Task: estimate the PBEsol result for an ultrathin sheet of As2Ga3N.
Answer: CBM depth below vacuum 4.48 eV

Task: estimate the LDA result for SnTe2 in Fd-3m.
Answer: ΔH_f -0.09 eV atom⁻¹

Q: What does PET-OMat-S (machine-learned potential) give for AuCo4GaS8 in F-43m?
A: The Voigt–Reuss–Hill shear modulus is 53.10 GPa, the Young's modulus (Voigt–Reuss–Hill average) is 136.8 GPa, the elastic stiffness constant C11 is 169.9 GPa, the elastic stiffness constant C12 is 76.69 GPa, the elastic stiffness constant C44 is 57.92 GPa and the Poisson's ratio (Voigt–Reuss–Hill average) is 0.288.

Q: What does rev-vdW-DF2 give for ZrTiPtSe6 in R3?
A: The volume is 23.0 A^3/atom.

Q: What does PW91 give for GeNiRuSi in P21 (+1% uniaxial strain along [010])?
A: The volume is 13.2 A^3/atom.

Q: What does r2SCAN give for NbS8W3 in P-6m2 (remark: doubtful: it includes the strain energy of another functional's geometry)?
A: The ΔH_f is -0.96 eV atom⁻¹.

Q: What does PBEsol give for CoAgCu3 in I4mm?
A: The ΔH_f is 0.15 eV atom⁻¹.

Q: What does PBE+D3(BJ) give for CsFLaN in R3m (+1.5% uniaxial strain along [11-20])?
A: The theoretical electronic band gap is 1.65 eV.